Computed values

a shorted capacitor of polar (Pca21) Hf0.5Zr0.5O2 (111) between Pt(111) electrodes, 6 cation planes thick, ordered alloy, fcc Pt strained to fit the film, abrupt single-domain model, polarization counted from cubic fluorite, with Al in place of all the outermost cations and 1/2 O removed for each outermost cation at its top interface, polarized away from the top interface; PBEsol with a finer k-mesh on r2SCAN+rVV10 geometries (remark: the same calculation in HSE06 missed its lab check; an electrode reconstructed); n-type Schottky barrier with polarisation pointing away from the interface: 2.10 eV; electron barrier Φe at the interface with positive bound polarization charge: 2.05 eV; p-type Schottky barrier with polarisation pointing away from the interface: 1.87 eV; hole Schottky barrier height with polarization pointing toward the interface: 1.92 eV